Computed values

gas-phase fragmentation of BF2(NH3)⁺ to F⁺ and neutral BF(NH3) by ωB97M-V//ωB97X-D3(BJ) (remark: not checked against measurements; a structure keeps a stray imaginary mode; a ligand is only loosely held, with no true bond) → dissociation energy at 0 K 17.61 eV
amorphous 4:1:1 indium-gallium-zinc oxide, In atom (bonded to 5 O at 2.08 to 2.18 Å), sample 1, generated by quenching, no defect introduced by r²SCAN with semicore states (remark: such values missed their lab check, which had only other elements; a learned potential made the glass; the sign means little, as η is near 1) → quadrupole coupling C_Q of ¹¹⁵In 186 MHz
TiCl4 + N2H4 → Ti(NH2NH)Cl3 + HCl (gas-phase protonolysis) by CCSD(T)//ωB97X-D3(BJ) (remark: the same calculation in ωB97M-V missed its lab check on transition metals' reaction enthalpies) → reaction enthalpy at 298 K -2.4 kJ/mol
gas-phase dissociative electron attachment e⁻ + SnCl3(acac) → SnCl3⁻ + acac, acac: acetylacetonato by r²SCAN-D4//ωB97X-D3(BJ) (remark: not checked against measurements) → thermochemical threshold energy at 0 K -0.98 eV
adlayer of atomic O on Si-terminated PtSi(011) (axes b < a < c), simulation cell of 1.58 nm² in the surface plane by rev-vdW-DF2 (remark: the surface itself rearranges) → work function (5.1 per nm²) 6.10 eV, mean Bader charge per adsorbate (5.1 per nm²) -1.49 e
α-cristobalite SiO2(101) with 4.9 single silanols per nm², band of the O-H stretch of OH bonded to Si (2 modes per cell) at the reacting site before the step O-H* + SiH3(NiPr2) → O-SiH3* + HNiPr2, 1.6 nm² cell by r²SCAN+rVV10 (remark: such values missed their lab check in r2SCAN+rVV10) → harmonic wavenumber (intensity-weighted mean) 3773 cm-1, anharmonic wavenumber (Morse estimate) 3582 cm-1, harmonic wavenumber with D in place of H 2747 cm-1
aqueous cleavage of the Si-N bond of Si(NH2)3-NHSiH3 (a cluster model of silicon nitride) by water (helped by acetic acid), 3 additional explicit H₂O, etchant at 1 mol L⁻¹, associative reaction path by PBE0-D3(BJ)/SMD//B3LYP-D4 (remark: this method missed its lab check; in ωB97M-V/SMD it lies below a neighboring minimum, so is no barrier from that side) → Gibbs energy of the second transition state relative to the separated reactants (H transfer, 25 °C) -12.5 kJ/mol
OSG (SiCOH) with a Si-CH2-Si to Si-O-Si ratio of 1:3 (Si32C16O48H32 cell), one Ne atom, solute at rest in its lowest-energy site in one amorphous cell, centred 2.73 Å from the nearest atom of the solute-free host, minimum solute–host separation r(Ne–H) = 2.74 Å by r²SCAN+rVV10 (remark: the glass is a bond-switching model) → Bader charge of Ne -0.02 e, largest displacement of an atom of the glass 0.03 Å, strain energy of the glass 0.00 eV
the aqueous cleavage of the Ge-Si bond of Ge(SiH3)2F-SiH3 (a cluster model of SiGe) by water, 3 further explicit waters, in pure water, associative path by LC-ωPBE-D3(BJ)/SMD//B3LYP-D4 (remark: this method missed its lab check; ωB97M-V's barriers for Ge and SiGe are far above those from measured etch rates) → Gibbs energy barrier at 25 °C (largest rise from the reactants or any minimum reached first) 173.2 kJ/mol, log10 of the Eyring rate per bond in s⁻¹ (25 °C, in pure water) -17.5
transition state of the gas-phase silylation Rh(hfac)(CO)2 + SiH4 → Rh(SiH3)(CO)2 + Hhfac, singlet path; Hhfac: hexafluoroacetylacetone (enol), hfac: hexafluoroacetylacetonate by ωB97X-D3(BJ) → Rh-O distance (breaking bond) 2.04 Å, Rh-O Mayer bond order (breaking bond) 0.42, H-Si distance (breaking bond) 2.53 Å, H-Si Mayer bond order (breaking bond) 0.04, Rh-Si distance (forming bond) 2.34 Å, Rh-Si Mayer bond order (forming bond) 0.90
thin melt-and-quench SiC overlayer on the (211) surface of bcc Mo, layer loading 44 atoms per square nanometre, mean of 2 model structures, 146 Å² cell in plane by DFT-r2SCAN (remark: a learned potential made the layer) → mean Mo-C bond length between added atoms and the substrate 2.25 Å, mean Mo-Si bond length between added atoms and the substrate 2.73 Å
a 4-atom Ti cluster on graphene, unreacted with the surface by r²SCAN+rVV10 in VASP (remark: this method missed its lab check) → energy of the heaped or upright form less the flat-lying form -0.62 eV
gas-phase dissociation RhCp(CO)(N2) → RhCp(CO) + N2 by ωB97M-V//ωB97X-D3(BJ) (remark: not checked against measurements; a ground state's spin is unsure) → bond dissociation energy at 0 K 0.94 eV
the L12 Al3Sc(111) / 7 atomic planes of Ta-terminated rock-salt TaN(111) / L12 Al3Sc(111) junction, listed from the bottom up, matched at 4:13:4 surface cells, strained by up to 2.1%, each crystal's close-packed rows turned from the last one's by 14° then 14°, the two leads twinned by PBEsol + Landauer transport (remark: the same calculation in r2SCAN missed its lab check on sharp joins of pure metals; an idealized interface) → specific resistance 3.73 fΩ m², mean electron reflection probability 66.7 %, Landauer conductance per area 0.1788 ×10¹⁵ S/m²
regular Si-Ge bond near the interface of SiO2 on Ge(001), 0.2 Å into the amorphous SiO2 from interface 2, total charge 0, reaction: Si-Ge + H2 → Si-H + H-Ge by r²SCAN+rVV10 (remark: one path at one site in one model; the reactants have a lower arrangement; not checked against measurements) → forward barrier 2.05 eV, reaction energy (final less initial state) 0.79 eV
baddeleyite (ZrO2), Si_Zr center, total spin moment of 0 μB in the 0 charge state and 1 μB in the -1 charge state, with a metastable structure in the -1 charge state by DFT-HSE06 (remark: such energies were too low in their lab check) → vertical photoionization energy (electron release from charge -1) 1.01 eV
amidine formation on Rh(111) via Me-amd(ad) + H2O2(ad) → HMe-amd(ad) + OOH(ad), HMe-amd: N,N'-dimethylacetamidine, Me-amd: N,N'-dimethylacetamidinate by harmonic transition-state theory on r²SCAN+rVV10//rev-vdW-DF2 (remark: the same calculation in rev-vdW-DF2 missed its lab check on barriers; a bond is so stretched that an adsorbate may be little more than its pieces; the slab's lower magnetic state isn't used; further bonds break past the saddle) → log10 of the backward rate constant in s⁻¹ (300 °C, per site at unit coverages) 12.1
bare Ir(111), surface Ir atom (bonded to 9 Ir, and to C of the adsorbate; 0.3 Å above the adsorbate-free surface's top heavy atom; one of 2 alike) beside reacted Mo(CO)6 (split into C4MoO4 (on Ir) and 2 × CO (on Ir)), coverage 0.98 per nm² by PBEsol ΔSCF on r²SCAN+rVV10 geometries (remark: its lab check passed, but had no case like this; other products may be lower) → core-level Ir 4f7/2 binding energy (from the Fermi level, calibrated to one measured line) 60.97 eV, core-level Ir 4f7/2 binding-energy shift (relative to the substrate's own line) 0.16 eV
Mo(110)/TiN(001)/Mo(110) stack (bcc Mo, 2 atomic planes of rocksalt TiN), lowest layer named first, shared in-plane supercell holding 7:5:7 surface cells, peak strain 2.6%, angle between close-packed rows across the lower interface 9°, across the upper 9° by DFT-r2SCAN (remark: an idealized interface) → interlayer spacing (between the TiN and the upper Mo) 2.14 Å, shortest N-Mo distance (between the TiN and the upper Mo) 2.10 Å, shortest Ti-Mo distance (between the TiN and the upper Mo) 2.53 Å
amorphous MoN with one Mo atom replaced by Ti, averaged over sites by DFT-r2SCAN (remark: not checked against measurements; a learned potential made the glass) → substitution energy (against bulk Ti and bulk Mo) -2.26 eV
gas-phase oxidative addition of NH3 to Rh(acac) giving RhH(acac)(NH2), acac: acetylacetonate by ωB97X-D3(BJ) → N-H distance (reacting bond in the second reactant) 1.01 Å, N-H Mayer bond order (reacting bond in the second reactant) 1.00, Hirshfeld charge on the N in the second reactant -0.33 e
Cu self-diffusion along the Σ9 (111)/(-1-15)[1-10] asymmetric tilt grain boundary in fcc Cu by RPBE (remark: the same calculation in r2SCAN missed its lab check) → activation energy including any defect formation (along [1-10]) 0.90 eV, activation energy including any defect formation (along [11-2]) 1.26 eV
CsCl-type RhAl(110) with 8.0 F atoms per nm², deposited at random and annealed, mean of 2 samples, 100 Å² surface cell by r²SCAN + Boltzmann transport (remark: this method missed its lab check on pure metals; a wider cell would probably scatter more) → diffuseness 1 - p of electron scattering (share of drift momentum lost, 0 if specular) 0.373, added resistivity times thickness per surface of a thick film (averaged over current directions) 10.56 μΩ cm nm, added resistivity times thickness per surface of a thick film (current along [001]) 12.97 μΩ cm nm, added resistivity times thickness per surface of a thick film (current along [1-10]) 8.18 μΩ cm nm
gas-phase silylation Ru(Me-amd)2(CO)2 + Si2H6 → Ru(Me-amd)(SiH3)(CO)2 + SiH3N(C(CH3)(NCH3))(CH3), Me-amd: N,N'-dimethylacetamidinate by PBE0-D3(BJ)//ωB97X-D3(BJ) (ωB97X-V for some structures) (remark: not checked against measurements) → reaction enthalpy at 298 K -40.8 kJ/mol